Simulation summary

At the HSE06 on r2SCAN geometries level, an O atom (bonded to 2 In and 1 Ga; 1.91 Å from the defect) at interstitial H (charge -1; as a hydroxyl; nearest metals Zn at 2.4 Å, In at 2.6 Å, In at 2.6 Å, In at 2.9 Å and Zn at 3.2 Å) in amorphous InGaZnO4 of low density (4.75 g/cm³) (remark: such values missed their lab check; a learned potential made the glass; it may ionize in a larger cell; metals trap two of the electrons, and in HSE06 such forms are almost never as stable as charge +1) shows a C_Q(¹⁷O) of 4.77 MHz.